Computed values

Crystal & Space group & Functional & Remark & Alloy formation enthalpy from the Pmm2 parent compounds TiMo₂ReS₈ and TiW₂ReS₈ [meV atom⁻¹] \\
\hline
TiMoWReS8 & Pmm2 & optB88-vdW & doubtful: it includes the strain energy of another functional's geometry & 2.068 \\